{"compound": "HgPbTeSe", "space_group": "Pmm2", "method": "r2SCAN meta-GGA", "calculated density [g/cc]": 6.755, "average nearest-neighbor distance ⟨d_NN⟩ [Å]": 2.812, "mean interatomic distance between selenium and its 4 nearest neighbouring atoms [Å]": 2.835, "mean interatomic distance between tellurium and its 4 nearest neighbouring atoms [Å]": 2.997}
{"compound": "CaAg2Se2", "space_group": "P-3m1, #164", "method": "vdW-DF2", "elastic stiffness constant C13 [GPa]": 31.54, "elastic stiffness constant C33 [GPa]": 68.40, "elastic stiffness constant C44 [GPa]": 18.47, "ν_VRH": 0.322, "longitudinal acoustic velocity (polycrystalline average) [km s⁻¹]": 3.570, "v_t (polycrystal) [km s⁻¹]": 1.829}
{"compound": "wurtzite BeSe", "system": "+3% shear strain between [1-100] and [11-20]", "method": "DFT (PBEsol)", "calculated lowest direct bandgap [eV]": 3.803, "measured": "unstrained BeSe (zincblende, F-43m): smallest direct gap = 5.5 eV (direct gap at zone centre)"}
{"compound": "PtAuZn", "space_group": "I4mm, #107", "method": "DFT (PBEsol)", "V/N [Å3/atom]": 15.0}